Simulation summary

PBEsol on HSE06 geometries gives Al on Zr's site next to N on O's site in monoclinic ZrO2 (P21/c) (charge +1, spin 1/2, on the O site with 3 Zr at a mean 2.09 Å, about C1 symmetry, nucleus: Zr with 7 O at 2.01 to 2.37 Å, 2.97 Å from the atom with the most spin) (remark: this charge is never the stable one) a ⁹¹Zr nuclear quadrupole coupling constant (NQCC) of -38.9 MHz and a local spin population from Voronoi analysis of 0.008 electrons.
HSE predicts that a pair made of tungsten substituting for hafnium and lanthanum substituting for zirconium (W_Hf–La_Zr) in ordered Hf0.5Zr0.5O2 (Pc) (polar orthorhombic phase, Hf and Zr in alternate (001) planes, charge -2, spin 3/2, about C1 symmetry, nucleus: Zr with 7 O at 2.05 to 2.25 Å, 3.38 Å from the atom with the most spin) (remark: not checked against measurements) has a ⁹¹Zr nuclear quadrupole coupling constant (NQCC) of -15.7 MHz and a quadrupolar asymmetry parameter ηQ of 0.86.